HSE06-D3(BJ)//r²SCAN+rVV10 with a ωB97M-V cluster correction gives the reaction SiH4(g) → SiH3* + H* (dissociative adsorption) at two bonded surface atoms (bare Si and bare Si) on otherwise H-covered Si(110) (1.25 nm² cell) (remark: not checked against measurements) a pre-reaction adsorption energy, negative when bound of -0.40 eV and a reaction energy relative to the separated reactants of -2.35 eV.